First-principles data

Compound, Case, Theory, Remark, Result
CH3C(CH2)CH3 on Ir(111), -, rev-vdW-DF2, -, "adsorption-induced change in zero-point energy 0.02 eV; net QTAIM charge on the adsorbate -0.09 e; adsorbate-induced work function change, one adsorbate per 1.03 nm² -0.65 eV; largest harmonic frequency of the adsorbed species 3003 cm^-1"
HF on Pt(111), -, rev-vdW-DF2, -, "adsorption-induced change in zero-point energy 0.01 eV; net QTAIM charge on the adsorbate -0.06 e; adsorbate-induced work function change, one adsorbate per 1.29 nm² 0.50 eV; largest harmonic frequency of the adsorbed species 3623 cm^-1"
cyclo[C(CH2CH3)CH2CH2CHCHCH] surface species on molybdenum (110), -, rev-vdW-DF2, -, "adsorption-induced change in zero-point energy -0.14 eV; net QTAIM charge on the adsorbate -1.07 e; adsorbate-induced work function change, one adsorbate per 1.12 nm² -0.92 eV; largest harmonic frequency of the adsorbed species 3049 cm^-1"
adsorbed PH3 on the Si-terminated (011) surface of MnP-type RhSi (axis convention b < a < c), -, rev-vdW-DF2, -, "adsorption-induced change in zero-point energy 0.1 eV; net QTAIM charge on the adsorbate 0.16 e; adsorbate-induced work function change, one adsorbate per 1.58 nm² -0.30 eV; largest harmonic frequency of the adsorbed species 2339 cm^-1"
WOCl2 on W(110), -, rev-vdW-DF2, "some starts fell apart, so it may be short-lived", "adsorption-induced change in zero-point energy 0.03 eV; net QTAIM charge on the adsorbate -1.03 e; adsorbate-induced work function change, one adsorbate per 1.14 nm² 0.23 eV; largest harmonic frequency of the adsorbed species 600 cm^-1"
HCN(ads) on TaSi2(10-12) with Si termination, -, rev-vdW-DF2, -, "adsorption-induced change in zero-point energy 0.09 eV; net QTAIM charge on the adsorbate -2.23 e; adsorbate-induced work function change, one adsorbate per 1.53 nm² -0.15 eV; largest harmonic frequency of the adsorbed species 3013 cm^-1"
SiCl3N(CH3)2 adsorbed on Ru/Si-terminated CsCl-type RuSi(110), -, rev-vdW-DF2, -, "adsorption-induced change in zero-point energy 0.01 eV; net QTAIM charge on the adsorbate -0.01 e; adsorbate-induced work function change, one adsorbate per 0.97 nm² -0.85 eV; largest harmonic frequency of the adsorbed species 3026 cm^-1"
BH2N(C(CH3)(NCH3))(CH3) surface species on ruthenium (0001), -, rev-vdW-DF2, -, "adsorption-induced change in zero-point energy -0.03 eV; net QTAIM charge on the adsorbate -0.55 e; adsorbate-induced work function change, one adsorbate per 1.02 nm² -1.37 eV; largest harmonic frequency of the adsorbed species 3039 cm^-1"
HCHO adsorbate on the Al/Ni-terminated NiAl(110) facet, -, rev-vdW-DF2, -, "adsorption-induced change in zero-point energy 0.09 eV; net QTAIM charge on the adsorbate -1.13 e; adsorbate-induced work function change, one adsorbate per 0.94 nm² -0.22 eV; largest harmonic frequency of the adsorbed species 3026 cm^-1"
AlH2(Me-amd) adsorbed on Al/Co-terminated CoAl(110), "Me-amd: N,N'-dimethylacetamidinate", rev-vdW-DF2, -, "adsorption-induced change in zero-point energy 0.01 eV; net QTAIM charge on the adsorbate 0.48 e; adsorbate-induced work function change, one adsorbate per 0.91 nm² -1.75 eV; largest harmonic frequency of the adsorbed species 3057 cm^-1"
SiI2 adsorbed on Co/Si-terminated CoSi2(110), -, rev-vdW-DF2, an adsorbate has partly split, "adsorption-induced change in zero-point energy 0.02 eV; net QTAIM charge on the adsorbate -0.24 e; adsorbate-induced work function change, one adsorbate per 1.21 nm² 0.00 eV; largest harmonic frequency of the adsorbed species 267 cm^-1"
CH2CH2CH2CH2CHCH ring adsorbed on the silicon-terminated (210) face of TiSi (axes ordered b < c < a), -, rev-vdW-DF2, -, "adsorption-induced change in zero-point energy 0.01 eV; net QTAIM charge on the adsorbate -0.06 e; adsorbate-induced work function change, one adsorbate per 0.97 nm² -0.65 eV; largest harmonic frequency of the adsorbed species 3028 cm^-1"
SiCl3F adsorbed on Co/Si-terminated CoSi(100), -, rev-vdW-DF2, -, "adsorption-induced change in zero-point energy 0.02 eV; net QTAIM charge on the adsorbate -0.02 e; adsorbate-induced work function change, one adsorbate per 1.17 nm² -0.24 eV; largest harmonic frequency of the adsorbed species 899 cm^-1"
CH3C(CH2)CH3(ads) on Mo5Si3(110) with Si termination, -, rev-vdW-DF2, -, "adsorption-induced change in zero-point energy 0.04 eV; net QTAIM charge on the adsorbate -1.14 e; adsorbate-induced work function change, one adsorbate per 1.01 nm² -0.50 eV; largest harmonic frequency of the adsorbed species 2994 cm^-1"
Cl adatom on Rh(211), -, rev-vdW-DF2, -, "adsorption-induced change in zero-point energy 0.03 eV; net QTAIM charge on the adsorbate -0.39 e; adsorbate-induced work function change, one adsorbate per 1.07 nm² 0.22 eV; largest harmonic frequency of the adsorbed species 263 cm^-1"
"SiH3F/MoSi2(10-11) (hexagonal phase, Si termination)", -, rev-vdW-DF2, -, "adsorption-induced change in zero-point energy 0.02 eV; net QTAIM charge on the adsorbate -0.03 e; adsorbate-induced work function change, one adsorbate per 1.07 nm² 0.34 eV; largest harmonic frequency of the adsorbed species 2187 cm^-1"